Simulation summary

DFT (r2SCAN) predicts that an O atom (bonded to 1 In and 3 Zn; 3.91 Å from the defect) at interstitial H (charge +1; as a hydroxyl; nearest metals Zn at 2.3 Å, Zn at 2.4 Å, Zn at 2.6 Å, Zn at 2.7 Å and Zn at 2.8 Å) in amorphous In-Zn oxide (In:Zn = 1:5) (remark: such values missed their lab check; a learned potential made the glass; includes a lasting rearrangement of the glass) has a quadrupole coupling C_Q of ¹⁷O of -3.05 MHz and a field-gradient asymmetry η of 0.86.
hybrid DFT (HSE06) gives a Ga dangling bond (backed by three N) with added NH2 near the interface of Al2O3 on Al0.25Ga0.75N(0001) (depth 0.8 Å in the Al0.25Ga0.75N, Ga-polar (0001) face against Al2O3, interface 1) (remark: one site in one model; the site was built around H, so may be tight; a lower structure may be missing; its depth differs with its charge; not checked against measurements) a binding energy (positive if bound) relative to a free NH2 radical (charge +1 before and after) of 0.82 eV.
HSE06 on r²SCAN geometries gives substitutional As on the Si site at a perfect 60° dislocation in silicon [#227] (Burgers vector 1/2⟨110⟩, line along ⟨110⟩, glide plane (111), core structure: glide set, with a 5/7 ring and its core atoms paired along the line, one defect per 15.4 Å of line) (remark: the same calculation in r2SCAN missed its lab check) a binding energy to the dislocation (positive if they attract, charge +1) of 0.27 eV.
r²SCAN molecular dynamics gives the recoil ejection of F from the surface of Mo(110), with half a layer of O in threefold hollows (2×1), then modified (added F: 7.2 per nm²) (PKA: F with 3 F–Mo bonds to the surface, depth from topmost atom: 0.02 Å, direction: outward normal, cell: 1.12 nm², temperature: 0 K) (remark: not checked against measurements) an outward kinetic energy left to the F once it has escaped (estimated after a recoil of 5.287 eV) of 0.20 eV and an outward kinetic energy left to the F once it has escaped (estimated after a recoil of 7.117 eV) of 2.08 eV.
DFT (r2SCAN) predicts that an O atom (bonded to 1 In and 3 Ga; 3.23 Å from the defect) at interstitial H (charge +1; as a hydroxyl; nearest metals Ga at 2.6 Å, Ga at 2.6 Å, In at 2.7 Å, Zn at 2.8 Å and Ga at 2.8 Å) in amorphous phase of In-Ga-Zn-O with 2:3:1 cation stoichiometry (remark: such values missed their lab check; a learned potential made the glass; includes a lasting rearrangement of the glass) has a quadrupole coupling C_Q of ¹⁷O of -3.38 MHz and a field-gradient asymmetry η of 0.51.
vdW-DF2 gives O2 adsorbed on bare WC(0001), ending in W (coverage 1.14 per nm², reacted: split into 2 × O (on W), 1 O-O bond opened) (remark: the same calculation in r2SCAN+rVV10 missed its lab check; other products may be lower) a reactive adsorption energy from the gas (negative if exothermic) of -9.27 eV.
r²SCAN+rVV10//rev-vdW-DF2 predicts that the reaction Ni(EtCp)2* + O* → Ni(EtCp)* + cyclo[C(CH2CH3)(O)CHCHCHCH]* on Ni(111) (remark: this method puts whole depositions too far uphill) has a reaction energy (each species adsorbed separately) of -0.80 eV.
r²SCAN+rVV10 gives the etch step *GaBr2 + Br2(g) → *GaBr2-Br + Br (on 1 As), where Br is shared with In (Br2 splitting its Br-Br bond; once the site has reacted with 2 Br2) on adsorbate-free In0.5Ga0.5As(110) (1.46 nm² supercell) (remark: the alloy is an ordered stand-in; the reference surface relaxed to a lower form; the saddle covers only a later part of the step) a Bader charge of the reacting As atom at the transition state of -0.24 e and a Bader charge of the reacting Ga atom at the transition state of 1.18 e.
DFT (r2SCAN) gives grain-boundary diffusion of Zn in the fcc Cu Σ5 (001) twist boundary (remark: this method missed its lab check) a segregation energy from its most stable site in bulk Cu (negative if bound) of -0.12 eV.
HSE06 on r²SCAN geometries predicts that a Ga atom (bonded to 4 O; 2.61 Å from the defect) at interstitial H (charge +1; as a hydroxyl; nearest metals Zn at 2.4 Å, Zn at 2.6 Å, Ga at 2.6 Å, In at 2.8 Å and Ga at 2.8 Å) in amorphous In-Ga-Zn oxide (In:Ga:Zn = 1:1:2) (remark: such values missed their lab check; a learned potential made the glass) has a quadrupole coupling C_Q of ⁷¹Ga of -17.7 MHz.
LAK on r²SCAN geometries gives a Zn atom (bonded to 4 O; 2.96 Å from the defect) at interstitial H (charge -1; as a hydroxyl; nearest metals Zn at 2.6 Å, Zn at 2.6 Å, In at 2.7 Å, In at 2.7 Å and Zn at 3.0 Å) in amorphous In-Zn oxide (In:Zn = 1:1) (remark: such values missed their lab check; a learned potential made the glass; it may ionize in a larger cell; metals trap two of the electrons, and in HSE06 such forms are almost never as stable as charge +1; includes a lasting rearrangement of the glass) a quadrupole coupling C_Q of ⁶⁷Zn of 8.6 MHz.
B3LYP-D4/C-PCM predicts that the second intermediate in the aqueous cleavage of the Ti-O bond of TiF3-OSi(OH)3 (a cluster model of a silicate of Ti) by HCl (3 further explicit waters, etchant at 1 mol/L, its parts already together, a path on which the metal first binds the new group; at this point: with the bond whole and a new group other than water on the metal) has a Ti-O distance (bond to the leaving group) of 2.141 Å, a Ti-Cl distance (new bond) of 2.287 Å and an angle between the new bond and the bond to the leaving group of 90 degrees.